| formula | space group | system | theory | E_surf [J/m²] |
|---|---|---|---|---|
| ordered In0.25Ga0.25Al0.5N (010) surface | C2/m | 6.0-Å-thick slab | PET-OMat-S (machine-learned potential) | 1.72 |